Simulation summary

MS-PBEl run on CaOsCoC2 (space group I-4m2) finished: volume per atom = 13 Å^3/atom
r2SCAN meta-GGA run on ordered PbS0.5Te0.5 (space group I-42d) finished: volume per atom = 41 Å^3/atom
DFT (PBEsol) run on CuAuSn8 (space group C222) finished: volume per atom = 24 Å^3/atom
DFT (PBEsol) run on Li2ThBi2 (space group P-3m1), at 1 GPa finished: volume per atom = 27 Å^3/atom
PET-OMat-S (machine-learned potential) run on TiNi3 (space group P63/mmc) finished: volume per atom = 12 Å^3/atom
DFT-LDA run on CaNiO2 (space group P4/mmm) finished: volume per atom = 11 Å^3/atom
DFT (PBEsol) run on PbGe14Si (space group P3m1) finished: volume per atom = 24 Å^3/atom
PET-OMAD-S (machine-learned potential) run on TaW3 (space group Immm), +1.5% biaxial strain in the (100) plane finished: volume per atom = 16 Å^3/atom
HSE06 hybrid DFT run on Ag7Cd (space group Fmmm) finished: volume per atom = 18 Å^3/atom
MACE-MPA-0+D3(BJ) (machine-learned potential) run on SrAg2SiS3Se (space group P1) finished: volume per atom = 22 Å^3/atom
r2SCAN meta-GGA run on Hf2TiSi2 (space group C2/m) finished: volume per atom = 17 Å^3/atom
DFT (PBEsol) run on SrZrSe3 (space group Pnma), +0.5% uniaxial strain along [001] finished: volume per atom = 25 Å^3/atom